DFT results

- Ge(110), with one F on each top Ge atom, etch step (*Ge)(*GeF)2GeF + NH3(g) → (*Ge)(*GeF)2Ge(NH2) + HF(g) (NH3 replacing F), 1.36 nm² cell: r²SCAN+rVV10 length of the newly formed Ge-N bond in the product 1.82 Å